DFT results

crystal, system, functional, Einstein wavenumber ν̃_E in the stiffest direction with the remaining atoms held fixed [cm-1]
diamond (carbon), "(Sn_{C}–B_{C}) defect complex, charge +1, C3v symmetry, atom: the defect's B, with 3 C and 1 Sn as neighbours", RPBE at r2SCAN's lattice, 995